DFT results

α-NaCuPO₄, T/K = 300 / DFT (r2SCAN) / frequency at which the normalised accumulated lattice thermal conductivity for 100 nm crystallites reaches 50% 60 cm⁻¹ / frequency at which the normalised accumulated lattice thermal conductivity for 100 nm crystallites reaches 90% 195 cm⁻¹
CrSb2S6 [C2/m], at 300 K / r2SCAN+rVV10 / frequency at which the normalised accumulated lattice thermal conductivity for 100 nm crystallites reaches 50% 65 cm⁻¹ / frequency at which the normalised accumulated lattice thermal conductivity for 100 nm crystallites reaches 90% 135 cm⁻¹
Al1 Ba1 N7 O2 Si5 [P1, No. 1], T/K = 300 / DFT (r2SCAN) / frequency at which the normalised accumulated lattice thermal conductivity for 100 nm crystallites reaches 50% 214 cm⁻¹ / frequency at which the normalised accumulated lattice thermal conductivity for 100 nm crystallites reaches 90% 456 cm⁻¹
O13 Rb2 Ti6 [C2/m, No. 12], T/K = 600 / DFT (r2SCAN) / frequency at which the normalised accumulated lattice thermal conductivity for 100 nm crystallites reaches 50% 92 cm⁻¹ / frequency at which the normalised accumulated lattice thermal conductivity for 100 nm crystallites reaches 90% 367 cm⁻¹
Bi1 Ca1 O3 [R3, No. 146], T/K = 600 / DFT (r2SCAN) / frequency at which the normalised accumulated lattice thermal conductivity for 100 nm crystallites reaches 50% 48 cm⁻¹ / frequency at which the normalised accumulated lattice thermal conductivity for 100 nm crystallites reaches 90% 182 cm⁻¹
SrCaGaGeN [P21/m], at 300 K / DFT (r2SCAN) / frequency at which the normalised accumulated lattice thermal conductivity for 100 nm crystallites reaches 50% 64 cm⁻¹ / frequency at which the normalised accumulated lattice thermal conductivity for 100 nm crystallites reaches 90% 127 cm⁻¹
Al1 Hf1 Ir1 Ru1 [F4̄3m, No. 216], T/K = 600 / DFT (r2SCAN) / frequency at which the normalised accumulated lattice thermal conductivity for 100 nm crystallites reaches 50% 89 cm⁻¹ / frequency at which the normalised accumulated lattice thermal conductivity for 100 nm crystallites reaches 90% 163 cm⁻¹
Hf3 O8 Sr2 [C2/m, No. 12], T/K = 600 / DFT (r2SCAN) / frequency at which the normalised accumulated lattice thermal conductivity for 100 nm crystallites reaches 50% 58 cm⁻¹ / frequency at which the normalised accumulated lattice thermal conductivity for 100 nm crystallites reaches 90% 191 cm⁻¹
Ga1 O1 [Imm2, No. 44], T/K = 300 / DFT (r2SCAN) / frequency at which the normalised accumulated lattice thermal conductivity for 100 nm crystallites reaches 50% 103 cm⁻¹ / frequency at which the normalised accumulated lattice thermal conductivity for 100 nm crystallites reaches 90% 199 cm⁻¹
O5 Si1 V1 Zn1 [P1̄, No. 2], T/K = 600 / r2SCAN+U / frequency at which the normalised accumulated lattice thermal conductivity for 100 nm crystallites reaches 50% 113 cm⁻¹ / frequency at which the normalised accumulated lattice thermal conductivity for 100 nm crystallites reaches 90% 489 cm⁻¹
BaBiAlO4 [P21/m], at 300 K / DFT (r2SCAN) / frequency at which the normalised accumulated lattice thermal conductivity for 100 nm crystallites reaches 50% 50 cm⁻¹ / frequency at which the normalised accumulated lattice thermal conductivity for 100 nm crystallites reaches 90% 445 cm⁻¹
Ag1 In3 P2 Te2 [P4̄m2, No. 115], T/K = 300 / r2SCAN+rVV10 / frequency at which the normalised accumulated lattice thermal conductivity for 100 nm crystallites reaches 50% 55 cm⁻¹ / frequency at which the normalised accumulated lattice thermal conductivity for 100 nm crystallites reaches 90% 102 cm⁻¹
Ca1 O5 Ti2 [Pmmn, No. 59], T/K = 300 / DFT (r2SCAN) / frequency at which the normalised accumulated lattice thermal conductivity for 100 nm crystallites reaches 50% 119 cm⁻¹ / frequency at which the normalised accumulated lattice thermal conductivity for 100 nm crystallites reaches 90% 455 cm⁻¹
Rh1 Te1 Y1 [F4̄3m, No. 216], T/K = 600 / DFT (r2SCAN) / frequency at which the normalised accumulated lattice thermal conductivity for 100 nm crystallites reaches 50% 80 cm⁻¹ / frequency at which the normalised accumulated lattice thermal conductivity for 100 nm crystallites reaches 90% 123 cm⁻¹
Mg1 Pd2 Sb2 Zr1 [I4̄2d, No. 122], T/K = 300 / DFT (r2SCAN) / frequency at which the normalised accumulated lattice thermal conductivity for 100 nm crystallites reaches 50% 63 cm⁻¹ / frequency at which the normalised accumulated lattice thermal conductivity for 100 nm crystallites reaches 90% 120 cm⁻¹
As1 Cu2 P3 Si2 [C2, No. 5], T/K = 300 / DFT (r2SCAN) / frequency at which the normalised accumulated lattice thermal conductivity for 100 nm crystallites reaches 50% 68 cm⁻¹ / frequency at which the normalised accumulated lattice thermal conductivity for 100 nm crystallites reaches 90% 152 cm⁻¹
F1 O1 Sc1 [P2₁/c, No. 14], T/K = 300 / DFT (r2SCAN) / frequency at which the normalised accumulated lattice thermal conductivity for 100 nm crystallites reaches 50% 122 cm⁻¹ / frequency at which the normalised accumulated lattice thermal conductivity for 100 nm crystallites reaches 90% 344 cm⁻¹
BiIn2SbO8 [Cmmm], at 300 K / DFT (r2SCAN) / frequency at which the normalised accumulated lattice thermal conductivity for 100 nm crystallites reaches 50% 104 cm⁻¹ / frequency at which the normalised accumulated lattice thermal conductivity for 100 nm crystallites reaches 90% 241 cm⁻¹
Cu1 Nb3 O8 [P2₁/c, No. 14], T/K = 300 / DFT (r2SCAN) / frequency at which the normalised accumulated lattice thermal conductivity for 100 nm crystallites reaches 50% 59 cm⁻¹ / frequency at which the normalised accumulated lattice thermal conductivity for 100 nm crystallites reaches 90% 247 cm⁻¹
F11 Pr1 Zr2 [Ibam, No. 72], T/K = 300 / DFT (r2SCAN) / frequency at which the normalised accumulated lattice thermal conductivity for 100 nm crystallites reaches 50% 70 cm⁻¹ / frequency at which the normalised accumulated lattice thermal conductivity for 100 nm crystallites reaches 90% 272 cm⁻¹
As1 Ca1 P1 [Pm, No. 6], T/K = 600 / DFT (r2SCAN) / frequency at which the normalised accumulated lattice thermal conductivity for 100 nm crystallites reaches 50% 75 cm⁻¹ / frequency at which the normalised accumulated lattice thermal conductivity for 100 nm crystallites reaches 90% 166 cm⁻¹
Ge1 Mg2 O4 [Pnma, No. 62], T/K = 300 / DFT (r2SCAN) / frequency at which the normalised accumulated lattice thermal conductivity for 100 nm crystallites reaches 50% 104 cm⁻¹ / frequency at which the normalised accumulated lattice thermal conductivity for 100 nm crystallites reaches 90% 230 cm⁻¹
Au3 O6 Sc1 [P1̄, No. 2], T/K = 300 / DFT (r2SCAN) / frequency at which the normalised accumulated lattice thermal conductivity for 100 nm crystallites reaches 50% 73 cm⁻¹ / frequency at which the normalised accumulated lattice thermal conductivity for 100 nm crystallites reaches 90% 182 cm⁻¹
half-Heusler TaFeSb [F4̄3m, No. 216], T/K = 600 / DFT (r2SCAN) / frequency at which the normalised accumulated lattice thermal conductivity for 100 nm crystallites reaches 50% 106 cm⁻¹ / frequency at which the normalised accumulated lattice thermal conductivity for 100 nm crystallites reaches 90% 180 cm⁻¹
Hf1 P2 S6 [P4₂/m, No. 84], T/K = 300 / DFT (r2SCAN) / frequency at which the normalised accumulated lattice thermal conductivity for 100 nm crystallites reaches 50% 38 cm⁻¹ / frequency at which the normalised accumulated lattice thermal conductivity for 100 nm crystallites reaches 90% 194 cm⁻¹
O3 Pb2 [P2₁/c, No. 14], T/K = 300 / DFT (r2SCAN) / frequency at which the normalised accumulated lattice thermal conductivity for 100 nm crystallites reaches 50% 43 cm⁻¹ / frequency at which the normalised accumulated lattice thermal conductivity for 100 nm crystallites reaches 90% 286 cm⁻¹
SrCoP2O7 [P21/c], at 600 K / r2SCAN+U / frequency at which the normalised accumulated lattice thermal conductivity for 100 nm crystallites reaches 50% 60 cm⁻¹ / frequency at which the normalised accumulated lattice thermal conductivity for 100 nm crystallites reaches 90% 182 cm⁻¹
BiScS3 [R3c], at 300 K / DFT (r2SCAN) / frequency at which the normalised accumulated lattice thermal conductivity for 100 nm crystallites reaches 50% 42 cm⁻¹ / frequency at which the normalised accumulated lattice thermal conductivity for 100 nm crystallites reaches 90% 182 cm⁻¹
S3 Sb2 [P2₁/c, No. 14], T/K = 300 / r2SCAN+rVV10 / frequency at which the normalised accumulated lattice thermal conductivity for 100 nm crystallites reaches 50% 42 cm⁻¹ / frequency at which the normalised accumulated lattice thermal conductivity for 100 nm crystallites reaches 90% 118 cm⁻¹
Mn1 O6 Pt1 Sr1 [P312, No. 149], T/K = 300 / DFT (r2SCAN) / frequency at which the normalised accumulated lattice thermal conductivity for 100 nm crystallites reaches 50% 74 cm⁻¹ / frequency at which the normalised accumulated lattice thermal conductivity for 100 nm crystallites reaches 90% 204 cm⁻¹
In2SiO5 [Pnnm], at 300 K / DFT (r2SCAN) / frequency at which the normalised accumulated lattice thermal conductivity for 100 nm crystallites reaches 50% 68 cm⁻¹ / frequency at which the normalised accumulated lattice thermal conductivity for 100 nm crystallites reaches 90% 174 cm⁻¹
RbGaSbH [P3m1], at 300 K / r2SCAN+rVV10 / frequency at which the normalised accumulated lattice thermal conductivity for 100 nm crystallites reaches 50% 55 cm⁻¹ / frequency at which the normalised accumulated lattice thermal conductivity for 100 nm crystallites reaches 90% 95 cm⁻¹